RPBE gives Al diffusion along the Σ3(111)[1-10] symmetric tilt GB in fcc Ir (remark: the same calculation in r2SCAN missed its lab check) an energy of Al in the substitutional position above its ground-state configuration there of 0.00 eV and a relative energy of the substitutional Al–vacancy pair on Ir sites, referenced to the most stable Al state there of 1.17 eV.